Computed values

Formula & Symmetry & Functional & Result \\
\hline
Sr$_2$PbFeO$_6$ & P2$_1$/c, no. 14 & r2SCAN+rVV10 & formation energy per atom -2.12 eV atom⁻¹ \\
NiCu$_6$Sn$_2$ & P3m1, no. 156 & r²SCAN & incompressibility 140 GPa \\